{"formula": "LuNi2O4", "sg": "#227", "case": "(311) face, 3 O termination above O and, on the other side, Ni termination above 3 O", "xc": "DFT-r2SCAN", "average surface energy [J/m2]": 1.17, "half the trace of the mean surface stress tensor (tensile positive) [N/m]": 2.5}
{"formula": "K2PdAs2", "sg": "#63", "case": "(010) face, K termination above 2 As, from the bulk band edges", "xc": "DFT-HSE06", "electron affinity (EA) [eV]": 0.9}